First-principles data

* clean monoclinic WO<sub>3</sub>(001), ordered monolayer of the carboxylic acid C7HF5O2 (R-COOH → RCOO* + H*, R = pentafluorophenyl, H* on a surface anion): BEEF-vdW on rev-vdW-DF2 geometries (remark: not checked against measurements; a small difference, which magnifies errors; at one density or more, protons moved, so the layer isn't quite the equation's product) ΔE per added molecule (1.84 → 3.69 molecules/nm², ΔE < 0 favorable) -1.1 eV
* hydroxyl-terminated α-Al<sub>2</sub>O<sub>3</sub>(0001) (bridging OH, 15.3 nm⁻²), ordered monolayer of the aminosilane C10H12F5NSi (O-H* + R-SiMe2(NMe2) → O-SiMe2R* + HNMe2, R = pentafluorophenyl): r2SCAN+rVV10 on rev-vdW-DF2 geometries (remark: not checked against measurements; a small difference, which magnifies errors; at one density or more, includes a rearrangement of the surface) ΔE per added molecule (2.56 → 3.41 molecules/nm², ΔE < 0 favorable) 5.2 eV
* bare monoclinic HfO2(001), ordered monolayer of the carboxylic acid C13H10O2 (R-COOH → RCOO* + H*, R = biphenyl-4-yl, H* on a surface anion): BEEF-vdW on rev-vdW-DF2 geometries (remark: not checked against measurements; the surface may rebuild to a lower form; a small difference, which magnifies errors; at one density or more, includes a rearrangement of the surface) ΔE per added molecule (2.53 → 3.79 molecules/nm², ΔE < 0 favorable) -1.9 eV
* clean wz-ZnO(10-10) surface, ordered monolayer of the amine C12H27N (R-NH2 → RNH2*, R = dodecyl): BEEF-vdW on rev-vdW-DF2 geometries (remark: not checked against measurements; a small difference, which magnifies errors) ΔE per added molecule (2.98 → 3.98 molecules/nm², ΔE < 0 favorable) -1.4 eV, ΔE per added molecule (3.98 → 4.47 molecules/nm², ΔE < 0 favorable) -0.9 eV